Simulation summary

| formula | space group | case | method | calculated band gap [eV] | lab value |
|---|---|---|---|---|---|
| Mg₂ZnS₃ | Cc | - | evGW0 | 5.1 | - |
| chalcopyrite cadmium germanium diphosphide | - | start: r²SCAN | GW (G0W0 from r²SCAN) | 1.9 | band gap 1.8 eV (0 K) |
| Tl₂HgSnS₄ | I4̄2m | - | r²SCAN+rVV10 | 1.2 | - |
| Ag₂HgSiSe₄ | I4̄2m | - | r²SCAN+rVV10 | 0.3 | - |